Calculated properties

Compound	Symmetry	System	Theory	Remark	Mean Fermi velocity [×10⁵ m/s]
CaHgSn	No. 186	r2SCAN-optimized geometry	r2SCAN+SOC	-	4.60
LuNiC2	No. 38	r²SCAN geometry, a < b < c setting	HSE06 hybrid DFT	the lattice has imaginary phonons at 295 K in one or more functionals	6.67
ThCr2Si2-type SrCo2Si2	No. 139	r2SCAN-optimized geometry	r2SCAN meta-GGA	-	5.48
RhGa3	No. 63	crystal structure from r2SCAN, cell edges a, c, b in order of increasing length	r2SCAN+SOC	-	6.34
CsHg2	Imma	r2SCAN structure, axes a < b < c	LAK	-	4.58
NiAs-type IrSn	No. 194	r2SCAN-optimized geometry	r2SCAN+SOC	-	8.47
YTe2	No. 129	r2SCAN-optimized geometry	LAK	without dispersion, so weakly bound layers or chains may lie too far apart	13.9
Li4Ba3Sn8	C2/m	r2SCAN structure, axes b < c < a	r2SCAN+SOC	-	4.64
Sr2Au6Zn3	No. 167	r2SCAN-optimized geometry	LAK	-	7.15
Pd2Sb	No. 36	crystal structure from r2SCAN, cell edges a, c, b in order of increasing length	r2SCAN+SOC	-	5.46
MoRhP	No. 62	at the r2SCAN equilibrium geometry, lattice constants ordered b < a < c	DFT (PBEsol)	-	3.00
Re3P4	No. 12	relaxed using the r2SCAN functional, b the shortest axis and a the longest	LAK	-	4.66
Hf3Au2Al	No. 227	r2SCAN-optimized geometry	HSE06 hybrid DFT	-	2.85
LuB2C2	No. 127	r2SCAN-optimized geometry	HSE06 hybrid DFT	-	9.85
HfAu	No. 129	r2SCAN-optimized geometry	DFT (PBEsol)	-	5.61
NiTe	No. 166	r2SCAN-optimized geometry	r2SCAN+SOC	without dispersion, so weakly bound layers or chains may lie too far apart	5.07
hexagonal TaB2	-	r2SCAN-optimized geometry	r2SCAN meta-GGA	-	10.2
CaNiIn4	No. 63	crystal structure from r2SCAN, cell edges a, c, b in order of increasing length	HSE06 hybrid DFT	-	10.0
silver subfluoride (Ag2F)	No. 164	r2SCAN-optimized geometry	r2SCAN+SOC	-	10.9
TlCu4Se3	P4/mmm	r2SCAN structure	r2SCAN meta-GGA	-	3.66
Au3Cd5	No. 140	r2SCAN-optimized geometry	DFT (PBEsol)	-	12.2
CaZnSi	No. 194	r2SCAN-optimized geometry	r2SCAN meta-GGA	-	4.42
PdP3	No. 204	r2SCAN-optimized geometry	LAK	-	3.09
Heusler ScPd2In	-	r2SCAN-optimized geometry	HSE06 hybrid DFT	the lattice has imaginary phonons at 295 K in one or more functionals	8.49
Lu6MoSb2	No. 189	r2SCAN-optimized geometry	HSE06 hybrid DFT	without dispersion, so weakly bound layers or chains may lie too far apart	2.87
Lu2CoGa8	No. 123	r2SCAN-optimized geometry	DFT (PBEsol)	-	7.45
stage-1 RbC8	-	r²SCAN geometry, a < b < c setting	HSE06 hybrid DFT	-	8.04
B2 PdAl	Pm-3m	r2SCAN structure	DFT (PBEsol)	-	10.7
Chevrel-phase NaMo6Se8	-	r2SCAN-optimized geometry	r2SCAN+SOC	-	1.63
ZrTiAs	No. 139	r2SCAN-optimized geometry	r2SCAN+SOC	-	4.53
B2 RhAl	Pm-3m	r2SCAN structure	r2SCAN+SOC	-	8.64
Sc2Pt	No. 62	at the r2SCAN equilibrium geometry, lattice constants ordered b < a < c	r2SCAN+SOC	-	1.53